1. Ir(111), with a quarter layer of O in fcc hollows (2×2), surface Ir atom (bonded to 9 Ir, and to Al of the adsorbate; 1.2 Å below the adsorbate-free surface's top heavy atom) beside reacted AlMe2(OiPr) (split into C4H10AlO (on Ir and O) and CH3 (on O)), coverage 0.98 per nm²: RPBE ΔSCF on r2SCAN+rVV10 geometries (remark: its lab check passed, but had no case like this; other products may be lower) E<sub>B</sub>(Ir 4f7/2) (E<sub>F</sub> = 0, calibrated to one experimental line) 60.12 eV, Ir 4f7/2 chemical shift referenced to the substrate's own Ir 4f7/2 line -0.69 eV
2. splitting of adsorbed SiO into oxygen and silicon adatoms on the nickel-terminated (100) face of delta-phase Ni<sub>2</sub>Si (axes chosen so that b < a < c): r2SCAN+rVV10//rev-vdW-DF2 (remark: the same calculation in rev-vdW-DF2 missed its lab check) reaction barrier measured from the adsorbed reactant 0.75 eV, transition-state energy referenced to the vapour-phase reactant -2.17 eV